First-principles data

Formula  Space group  Case  Method  Remark  Result
trigonal HfSTe  P3m1  free-standing 2D crystal, 1-layer  optB86b-vdW  -  density of states within about 0.2 eV of the Fermi level 0.219 states/eV per atom
cubic MgAgCuIn (110)  F4̄3m  9.2 Å thick  r²SCAN  doubtful  density of states within about 0.2 eV of the Fermi level 0.268 states/eV per atom
rhombohedral Y₄Ir₂Pd (101̄1)  R3̄m  12.3 Å thick  HSE06  -  density of states within about 0.2 eV of the Fermi level 0.567 states/eV per atom
ZrAgAl  -  (100) film, about 11 Å thick  HSE06  -  density of states within about 0.2 eV of the Fermi level 0.548 states/eV per atom
tetragonal CrTiCN (110)  P4mm  10.4 Å thick  HSEsol  -  density of states within about 0.2 eV of the Fermi level 0.159 states/eV per atom; spin polarisation near the Fermi level 19.87 %; largest spin moment on one atom 2.560 μB
BaNiSi  -  thin film exposing the (001) face, thickness: approx. 8 Å, indexing: ordered cell, substitution: Ge for outermost Si  GGA-PBEsol  -  density of states within about 0.2 eV of the Fermi level 0.870 states/eV per atom
tetragonal Pt₄ZnAl₃ (100)  I4/mmm  6.0 Å thick  r²SCAN  -  density of states within about 0.2 eV of the Fermi level 0.349 states/eV per atom
orthorhombic PtAuAg₂ (110)  Pmm2  4.6 Å thick  vdW-DF-cx  -  density of states within about 0.2 eV of the Fermi level 0.482 states/eV per atom
monoclinic Zr₃TaSe₈  C2/m  free-standing 2D crystal, thickness of 2 layers  r²SCAN+D3(BJ)  -  density of states within about 0.2 eV of the Fermi level 0.304 states/eV per atom
orthorhombic SrMgGe₃ (001)  Cmcm  4.0 Å thick  HSEsol  doubtful  density of states within about 0.2 eV of the Fermi level 0.310 states/eV per atom
CoAl2Si2  C2/m  -  GGA-PBEsol  -  density of states within about 0.2 eV of the Fermi level 0.296 states/eV per atom; shear modulus (Hill average) 62.12 GPa; Young's modulus (Hill average) 161.1 GPa; Poisson's ratio (Hill average) 0.297; longitudinal speed of sound in a polycrystal 7.309 km/s; transverse speed of sound in a polycrystal 3.928 km/s
trigonal V₂CoNi₂Si₄ (112̄0)  P3m1  5.6 Å thick  GGA-PBEsol  -  density of states within about 0.2 eV of the Fermi level 0.727 states/eV per atom; spin polarisation near the Fermi level 22.91 %; largest spin moment on one atom 1.722 μB